Computed values

Calculations on InY₃ (P6₃/mmc) with r2SCAN yield a magnetic moment of 0.5 μB/atom.
With r2SCAN, we obtain for Mn₄Sc₄Si₇ (I4/mmm) a volume of 15 Å³/atom.
Calculations on NaIn4Br5 (Cmcm) with r2SCAN+rVV10 yield a formation energy of -0.9 eV/atom.
Calculations on CdLa₂Se₄ (I4̄2d) with HSE06 yield a calculated band gap of 1.9 eV.
With r2SCAN, we obtain for europium digermanide (P3̄m1) a largest atomic moment of 6.85 μB, a magnetisation of 0.00 T, a size of the spin polarisation at Fermi level of 0.0 % and a lead of parallel spins over the best other order of -3 meV per magnetic atom.
Calculations on BLiSi (Pnma) (without spin polarization) with r2SCAN yield a density of 2.39 g/cm³ and a cohesive energy of 4.24 eV/atom.
Calculations on K₄Nb₄O₁₇V₂ (P3̄m1) with r2SCAN+rVV10 yield a magnetic moment of 0.0 μB/atom.
With r2SCAN+U, we obtain for FeMgMo₂O₈ (P2) a formation energy of -2.1 eV/atom.
With r2SCAN, we obtain for Hf₁₂N₂Zr₃ (P1̄) a calculated band gap of 0.0 eV.
Calculations on GaLa₂O₆Sc (R3̄) with r2SCAN yield a calculated band gap of 4.9 eV.
With r2SCAN+rVV10, we obtain for Rb₂Te₅ (C2/m) a magnetic moment of 0.0 μB/atom.
With r2SCAN, we obtain for dicobalt arsenide (P4/nmm) a density of 8.67 g/cm³, an energy above competing phases of 131 meV/atom, a cohesive energy of 4.11 eV/atom and a states at Fermi level of 0.24 per eV per atom. When Co2As (phase not stated) is measured, the density is 8.28 g/cm³.